Calculated properties

Crystal, Symmetry, Case, Functional, Remark, Result
association complex formed by MoH₃Cl and SiH₄ in the gas phase before they exchange ligands to yield MoH₄ and SiH₃Cl, -, multiplicity = 3, PW6B95-D3(BJ)//ωB97X-D3(BJ), not checked against measurements, "enthalpy minus the summed enthalpies of the isolated reactants, all at 298 K -62.1 kJ mol⁻¹"
monoclinic HfO₂, -, "nearest-neighbor Sc_Hf–Si_Hf pair, charge -2, spin 1/2, about C1 symmetry, nucleus: O with 3 Hf at 2.06 to 2.15 Å, 2.78 Å from the atom with the most spin", r2SCAN on HSE06 geometries, in a test radical the isotropic part was over 25% off the all-electron value, "isotropic ¹⁷O hyperfine constant A_iso -30.7 MHz; axial component of the ¹⁷O hyperfine tensor, (A∥ − A_iso)/2 -2.78 MHz"
initially clean Ir(100) after adsorption of 6.8 O atoms per nm², -, "reaction H2O(g) → O(surface) + H2(g), lateral cell area of 1.18 nm²", r2SCAN+rVV10, this method missed its lab check, mean reaction energy between zero coverage and this coverage 0.28 eV
cubic NbC (niobium carbide), Fm3̄m, "Oᵢ center, kick-out configuration with O on the C site, in equilibrium with 1 bar H₂O and 1 bar H₂, provided no compound precipitates", r2SCAN, "not checked against measurements; the defect's cell may have distorted, which slightly raises its energy", log₁₀ solubility of O (O/host atomic ratio) at 100 °C -49.6; log₁₀ solubility of O (O/host atomic ratio) at 400 °C -27.7; log₁₀ solubility of O (O/host atomic ratio) at 800 °C -17.4
In-Zn-O in the amorphous phase (In:Zn at. ratio 1:5), -, "Zn atom (bonded to 4 O; 3.61 Å from the defect) at interstitial H (charge -1; as a hydroxyl; nearest metals Zn at 2.5 Å, Zn at 2.6 Å, Zn at 2.6 Å, Zn at 2.7 Å and In at 2.7 Å)", r2SCAN, "such values missed their lab check; a learned potential made the glass; it may ionize in a larger cell; metals trap two of the electrons, and in HSE06 such forms are almost never as stable as charge +1; includes a lasting rearrangement of the glass", zinc-67 quadrupolar coupling C_Q 16.9 MHz; EFG asymmetry parameter η 0.44
gaseous MgCp(OtBu), -, name: (tert-butoxo)(cyclopentadienyl)magnesium, binary-encounter-Bethe (BEB) theory on Hartree-Fock orbitals with an ωB97M-V threshold, not checked against measurements, electron-impact TICS at 70 eV 25.9 Å²; electron-impact TICS at 100 eV 25.2 Å²; electron-impact TICS at 200 eV 19.9 Å²; electron-impact TICS at 500 eV 11.7 Å²; electron-impact TICS at 1000 eV 7.05 Å²
bare Rh(111), -, "band of the O-H stretch of OH bonded to three Rh (one mode per cell) at the reacting site after the step H2O → OH* + H* (H2O dissociates at a bond to H), 1.0 nm² cell", PBEsol, such values missed their lab check in r2SCAN+rVV10; the product may have lower forms, harmonic frequency ω 3640 cm⁻¹
surface reaction CH₂CCHCHCHCHCC* → CCHCHCHCHCC* + CH₂* on θ-phase CuAl₂(101) (Al/Cu termination), -, -, r2SCAN+rVV10//rev-vdW-DF2, not checked against measurements, "energy change of the surface reaction, each species adsorbed on its own 0.74 eV"
As₂Se₃ (amorphous), -, one NO molecule, transition-state theory on rev-vdW-DF2 on r2SCAN+rVV10 geometries, "not checked against measurements; a learned potential made the glass; the search can miss sites where the gas takes an electron or reacts; uncertain by an order of magnitude or more; a real film may be far more permeable; in some cells a lower path may be missing, or what the saddle joins is unconfirmed, or the gas is partly an ion, which semilocal DFT favours, or the gas only turns or shifts at the saddle, or the barrier is only a lower bound for its path", "median log10 gas permeability over 5 cells (mol·m⁻¹·s⁻¹·Pa⁻¹, dilute limit, 25 °C) -22.5; median log10 gas permeability over 5 cells (mol·m⁻¹·s⁻¹·Pa⁻¹, dilute limit, 200 °C) -19.9; median log10 gas permeability over 5 cells (mol·m⁻¹·s⁻¹·Pa⁻¹, dilute limit, 400 °C) -18.6"
cubic Rh-Al compound RhAl, Pm3̄m, Cr_Al center, PBEsol on r2SCAN geometries, not checked against measurements, "defect formation energy of dissolved Cr, chemical potentials fixed by bulk Cr and bulk Al 2.25 eV"
cubic CoSi₂ (cobalt silicide), Fm3̄m, "bound H–vacancy pair, with the vacancy on the Co site,", PBEsol on rescaled r2SCAN geometries, not checked against measurements, log10 of the vacancy concentration per host atom required to trap 50% of the H at 100 °C -5.6; log10 of the vacancy concentration per host atom required to trap 50% of the H at 400 °C -3.5; log10 of the vacancy concentration per host atom required to trap 50% of the H at 800 °C -2.5
Si, -, "nearest-neighbor Sb_Si–Te_Si pair, charge 0, spin 1/2, about C3v symmetry, nucleus: Si with 4 Si at 2.35 to 2.36 Å, 3.87 Å from the atom with the most spin, mean of 3 alike", DD-PBE0 on HSE06 geometries, the cell is far too small for this state, net unpaired spin inside the atomic Voronoi polyhedron 0.011 electrons
dissociation of adsorbed CH₃CH₂OH into adsorbed CH₃CHOH and H on O-precovered Ru(0001) (9.8 O atoms per nm²), -, simulation cell of 1.02 nm² in the surface plane, optB88-vdW//rev-vdW-DF2, "the same calculation in rev-vdW-DF2 missed its lab check on clean surfaces' barriers; the barrier may be too high, as the path starts above the reactants' lowest state; any barrier to entering the layer is left out", transition-state energy referenced to the vapor-phase reactant 0.05 eV
amorphous 2:1:3 indium-gallium-zinc oxide, -, "Zn atom (bonded to 4 O; 2.62 Å from the defect) at an O vacancy holding one H (charge +1; as H on metal; the missing O was bonded to 1 In and 2 Zn; nearest metals Zn at 1.8 Å, In at 2.0 Å, Zn at 2.6 Å, Zn at 3.4 Å and Zn at 3.4 Å)", r2SCAN, such values missed their lab check; a learned potential made the glass, zinc-67 quadrupolar coupling C_Q 26.7 MHz; EFG asymmetry parameter η 0.83
"Pca2₁ ZrO₂ with 6.25% Lu on cation sites, compensated by vacancies on 1.56% of O sites", -, "(001) film, +2% biaxial strain, Zr₃₀Lu₂O₆₃ SQS cell, homogeneous polarization switching via the tetragonal phase", LDA, "not checked against measurements; the tetragonal structure is no minimum here, so the path may pass by others", activation barrier for ferroelectric switching 34.8 meV per formula unit; energy difference between the reversed and initial states at fixed dopant positions 7.0 meV per formula unit; spontaneous polarization Ps (half the switched charge along c) 46.2 μC/cm2
gas-phase conversion of Ga(C₂H₅)I₂ to GaI₃ via protonolysis by HI with release of C₂H₆, -, -, ωB97X-D3(BJ), -, length of the new gallium–iodine bond in the first reaction product 2.44 angstrom; MBO(Ga–I) for the new bond in the first product 1.18; Hirshfeld partial charge on the Ga atom of the first product 0.32 e; interatomic distance R(H-C) of the newly created bond in the second product 1.10 angstrom; Mayer bond order of the new H-C bond in the second product 0.98